Computed values

formula, symmetry, case, theory, middle eigenvalue of the elastic dipole Pij [eV], largest principal component of the elastic dipole tensor P [eV]
Ru, "P6₃/mmc, No. 194", "substitutional P atom (P_Ru), 96 atoms in the defect-free supercell", r2SCAN, -2.8, -2.5